MoO2Cl2 adsorbed on a full inhibitor layer of (dimethylamino)trimethylsilane (bound by SiMe3(NMe2) + H* → SiC3H9* + C2H7N; 3.1 per nm²) on OH-terminated monoclinic HfO2(-111) (2.3 terminal and 2.3 bridging OH nm⁻²) (in-plane cell area 1.31 nm²) was studied in transition-state theory on HSE06-D3(BJ)//r²SCAN+rVV10 (remark: not checked against measurements; with estimated vibrations), where its log10 of the rate constant of molecular desorption in s⁻¹ (250 °C) equals 12.8.
Within transition-state theory on optB88-vdW//r²SCAN+rVV10, tricarbonyl(trimethylenemethane)ruthenium adsorbed on a full inhibitor layer of acetylacetone (enol) (bound by Hacac → C5H7O2* + ½ H2; 3.3 per nm²), less one molecule per cell, on bare Mo(110) (1.54 nm² cell) (remark: not checked against measurements; it binds more strongly between the inhibitors; rates may be too high at low temperature; with estimated vibrations) is found to have a log10 of the rate constant of molecular desorption in s⁻¹ (150 °C) of 10.0 and a log10 of the rate constant of molecular desorption in s⁻¹ (250 °C) of 11.9.
Bis(acetylacetonato)dicarbonylruthenium adsorbed on a full inhibitor layer of aniline (bound by aniline → C6H6N* + ½ H2; 4.5 per nm²) on bare TiN(100) (1.78 nm² cell) was studied in transition-state theory on optB88-vdW//r²SCAN+rVV10 (remark: not checked against measurements; with estimated vibrations), where its log10 of the rate constant of molecular desorption in s⁻¹ (150 °C) equals 10.5, its log10 of the rate constant of molecular desorption in s⁻¹ (250 °C) equals 12.1 and its log10 of the rate constant of molecular desorption in s⁻¹ (350 °C) equals 13.1.
Dichlorobis(cyclopentadienyl)hafnium adsorbed on a full inhibitor layer of butanethiol (bound by BuSH → C4H9S* + ½ H2; 6.1 per nm²) on bare W(110) slab (in-plane cell area 1.48 nm²) was studied in transition-state theory on optB88-vdW//r²SCAN+rVV10 (remark: not checked against measurements; with estimated vibrations), where its log10 of the rate constant of molecular desorption in s⁻¹ (150 °C) equals 12.8.
Within transition-state theory on optB88-vdW//r²SCAN+rVV10, (1-ethyl-1,4-cyclohexadiene)(ethylbenzene)ruthenium adsorbed on a full inhibitor layer of butanethiol (bound by BuSH → C4H9S* + ½ H2; 6.1 per nm²), less one molecule per cell, on bare Cu(111) slab (in-plane cell area 1.48 nm²) (remark: not checked against measurements; with estimated vibrations) is found to have a log10 of the rate constant of molecular desorption in s⁻¹ (150 °C) of 9.5, a log10 of the rate constant of molecular desorption in s⁻¹ (250 °C) of 11.3 and a log10 of the rate constant of molecular desorption in s⁻¹ (350 °C) of 12.6.
MoO2Cl2 adsorbed on a full inhibitor layer of phenol (bound by phenol + OH* → C6H5O* + H2O; 4.1 per nm²), less one molecule per cell, on amorphous SiO2 with 4.1×10¹⁴ OH/cm² (in-plane cell area 1.45 nm²) was studied in transition-state theory on r²SCAN+rVV10 (remark: not checked against measurements; one patch of a glass that a learned potential made; the slab has a lower form; with estimated vibrations), where its log10 of the rate constant of molecular desorption in s⁻¹ (250 °C) equals 12.2.
Within transition-state theory on rev-vdW-DF2//r²SCAN+rVV10, tetrakis(dimethylamido)hafnium adsorbed on a full inhibitor layer of bis(dimethylamino)dimethylsilane (bound by SiMe2(NMe2)2 + H* → SiC4H12N* + C2H7N; 2.8 per nm²), less one molecule per cell, on wurtzite-type CoO(0001) surface with a bridging OH coverage of 5.7 nm⁻² (model of the native oxide of Co) (in-plane cell area 1.40 nm²) (remark: not checked against measurements; this method nearly closes the oxide's gap; with estimated vibrations) is found to have a log10 of the rate constant of molecular desorption in s⁻¹ (150 °C) of 12.0.
Within transition-state theory on r²SCAN+rVV10, MoO2Cl2 adsorbed on a full inhibitor layer of octylphosphonic acid (bound by OctPO3H2 + NH2* → PC8H18O3* + NH3; 4.3 per nm²), less one molecule per cell, on amorphous Si3N4 with 4.3 NH2 and 4.3 NH per nm² (1.16 nm² cell) (remark: not checked against measurements; one patch of a glass that a learned potential made; the reference layer relaxed to a lower form; the slab has a lower form; with estimated vibrations) is found to have a log10 of the rate constant of molecular desorption in s⁻¹ (250 °C) of 12.5.
Within transition-state theory on optB88-vdW//r²SCAN+rVV10, GaCl3 adsorbed on a full inhibitor layer of aniline (bound by aniline + OH* → C6H6N* + H2O; 4.5 per nm²) on amorphous Al2O3 with 7.2×10¹⁴ OH/cm² (in-plane cell area 1.11 nm²) (remark: not checked against measurements; one patch of a glass that a learned potential made; the slab has a lower form; with estimated vibrations) is found to have a log10 of the rate constant of molecular desorption in s⁻¹ (150 °C) of 12.4.
H2 adsorbed on hydroxylated monoclinic ZrO2(-111), with 4.5 bridging OH per nm², carrying the product of O-H* + Ru(EtCp)(NC4H4) → O-Ru(EtCp)* + pyrrole (in-plane cell area 1.33 nm²) was studied in transition-state theory on r²SCAN+rVV10 (remark: not checked against measurements; the precursor's own reaction is doubtful), where its log10 of the rate constant of molecular desorption in s⁻¹ (150 °C) equals 12.9.
Within transition-state theory on r²SCAN+rVV10, bis(diethylamino)silane adsorbed on a full inhibitor layer of butanethiol (bound by BuSH → C4H9S* + ½ H2; 5.7 per nm²), less one molecule per cell, on bare Ru(0001) (1.57 nm² cell) (remark: not checked against measurements; with estimated vibrations) is found to have a log10 of the rate constant of molecular desorption in s⁻¹ (150 °C) of 12.7.